Calculated properties

At the transition-state theory on HSE06-D3(BJ)//r2SCAN+rVV10 (no better than guessing on published processes) level, the initial uptake of MoOF4 with no inhibitor on wurtzite CoO(0001) with 5.7 bridging OH per nm² (a model of cobalt's native oxide) versus amorphous SiO2 with 4.1 OH per nm² (precursor at 10 Pa) (remark: r2SCAN+rVV10 missed its lab check on sticking probabilities; first steps on ideal surfaces, not a film's selectivity; one patch of a glass that a learned potential made; the slab has a lower form; this approach missed its lab check on selectivity; uptake on oxidised Co may be too high) shows a log10 of the uptake rate on oxidised Co over that on SiO2 (250 °C) of 0.2 and a log10 of the uptake rate on oxidised Co over that on SiO2 (400 °C) of 1.0.